Computed values

RPA+ on HSE06's orbitals predicts that interstitial nickel (Ni$_{i}$) diffusion in rocksalt MgO (neutral charge state) (remark: this method missed its lab check) has a ΔE$_{m}$ for three-dimensional migration of 0.52 eV.

HSE06 on a learned potential's paths gives oxygen vacancy (V$_{O}$) diffusion in LaYO$_{3}$ (Ibca) (ion charge: -2, path: the easiest) a migration energy barrier of 0.75 eV.

HSE06 gives migration of the Se$_{P}$–V$_{P}$ pair in zincblende InP (2+ charge state) (remark: The guest and the vacancy have formal charges of one sign, so they may repel, and be kept together only by the definition; this method missed its lab check) a ΔE$_{m}$ for three-dimensional migration of 2.42 eV.

RPA+ on HSE06's orbitals gives interstitial tungsten (W$_{i}$) diffusion in rutile GeO$_{2}$ (3+ charge state, unpaired electrons: 1) (remark: this method missed its lab check) an activation energy for migration along [0 0 1] of 2.34 eV.